Calculated properties

[r2SCAN+rVV10] As2Se3 (C2/m, monoclinic), Cl replacing Se, Wyckoff letter i, multiplicity 4, bonded to 3 As, mean bond length 2.62 Å: Cl–As nearest-neighbour bond length for charge +1 = 2.72 Å, off-center distance of the Cl dopant, charge state +1 = 0.25 Å, Cl–As nearest-neighbour bond length for charge -1 = 2.35 Å, off-center distance of the Cl dopant, charge state -1 = 0.49 Å